Computed values

Zr₃FeCu (C2/m, monoclinic)
functional: DFT (r2SCAN)
a: 8.966 Å
b-axis lattice constant: 5.703 Å
length of lattice vector c: 8.305 Å
mass density: 7.093 g/cm³
mean nearest-neighbor separation: 2.544 Å
angle β between the conventional lattice vectors a and c: 119.9 degrees

CaLa2ZrO6 (P21/c), F substituting for O (site 3 of 3), 1 in 24
functional: HSEsol
theoretical widest gap in the density of states around EF: 4.783 eV
theoretical energy gap between occupied and unoccupied states: 1.247 eV
total spin magnetic moment of the cell: 1 Bohr magnetons
largest on-site spin moment: 0.331 Bohr magnetons

CrIr₂Rh (I4/mmm, tetragonal)
functional: DFT (PBEsol)
vL (polycrystal): 5.939 km/s
polycrystalline transverse sound velocity: 3.477 km/s
elastic-constant Debye temperature TD: 484.5 K

Ta12Cr (R-3m), (10-11) surface, 13.8 Å film
functional: rMS-RPBEl
electron work function: 3.95 eV

Y₅GaGe₃ (Cm, monoclinic)
functional: N12
remark: doubtful: it includes the strain energy of another functional's geometry
formation energy: -0.82 eV atom⁻¹

NbRh₅, slab model of the (100) surface, about 8 Å thick
functional: DFT (PBEsol)
DOS within ~0.2 eV of EF: 1.349 states/eV per atom

rutile-type CaCl₂, (101) facet, 10.4 Å film
functional: PET-OMAD-S (machine-learned potential)
remark: doubtful: the cells may differ in a second way, such as a distortion that only some of them made, so their differences needn't come from the stated change
E_surf: 0.31 J/m2

TaS₂ (R-3m, rhombohedral)
functional: HSEsol
DOS within ~0.4 eV of EF: 0.397 states/eV per atom

Ti₁₀TaNbSb₄ (I-42m, tetragonal)
functional: PET-MAD-S 1.6 (machine-learned potential)
bulk modulus: 121 GPa

ordered Ga₀.₇Al₀.₃ (C2/m, monoclinic), (100) facet, 22.2 Å film
functional: DFT (PBEsol)
electron work function: 4.16 eV

YAsTe (Pnma, orthorhombic), (001) facet, 4.0 Å film
functional: DFT (r2SCAN)
E_surf: 0.51 J/m2

RuAg₂Zn₅ (C2/m, monoclinic), substitutional Cu on the Zn site (next to 4 Ru and 8 Zn), 1 in 20
functional: DFT (r2SCAN)
substitution energy E_sub: -0.07 eV

Nb₄Co₃IrPb₄ (P-43m, cubic)
functional: DFT (PBEsol)
G_Hill: 61.81 GPa
VRH Young's modulus: 164.5 GPa
maximum zone-centre vibrational frequency of the computational cell: 260.1 cm-1
mixing enthalpy with respect to F-43m NbIrPb and F-43m NbCoPb: 13.50 meV atom⁻¹
Hill-averaged Poisson ratio: 0.331
vL (polycrystal): 4.565 km/s

Co₂PdNi₂ (R-3m, rhombohedral), (10-11) facet, 4.4 Å film
functional: r2SCAN+rVV10
DOS within ~0.2 eV of EF: 0.769 states/eV per atom
DOS spin polarization near EF: -61.27 %
largest on-site spin moment: 2.099 Bohr magnetons

ordered In₀.₅Ga₀.₅Bi (I-42d, tetragonal)
functional: PET-MAD-S 1.6 (machine-learned potential)
bulk modulus: 36 GPa

Pd₅Au₄Ag₂ (P-1, triclinic), (100) facet, 9.5 Å film
functional: hybrid DFT (HSE06)
electron work function: 4.99 eV

Cr3Si-type Nb₃Rh, substitutional Cu on the Rh site, 1 in 8
functional: DFT (r2SCAN)
DOS within ~0.4 eV of EF: 0.853 states/eV per atom

RhCo3 (P63/mmc)
functional: DFT (PBEsol)
total magnetic moment per atom: 1.41 μB per atom

Cs₄CdZnPb₂ (C2/m, monoclinic), substitutional Au on the Cd site, 1 in 4
functional: DFT (r2SCAN)
a: 8.523 Å
b-axis lattice constant: 12.06 Å
length of lattice vector c: 7.219 Å
average of the 2 shortest interatomic distances from the doping site: 2.760 Å
ΔV/V (per-atom volumes): -0.760 %

Zr4Mo4Si3Ge (Pm)
functional: DFT (r2SCAN)
formation energy: -0.74 eV atom⁻¹

SrO₄Cl₂ (Ccce, orthorhombic), nanosheet, 1 layer
functional: r2SCAN+rVV10
theoretical band-gap energy: 3.53 eV

Mg2GeO4 (Fddd)
functional: DFT (PBEsol)
lowest optical phonon frequency at Γ (imaginary shown as negative): 27.51 cm-1

ordered Si₀.₅Sn₀.₅ (Pmna, orthorhombic), substitutional Ga on the Sn site, 1 in 16
functional: DFT (r2SCAN)
DOS within ~0.4 eV of EF: 0.088 states/eV per atom

Ca₂GeS₄ (P2₁, monoclinic), neutral Ca vacancy (site 1 of 2), 28-atom cell, from the pure elements
functional: r2SCAN+D3(BJ)
ΔEf: 6.52 eV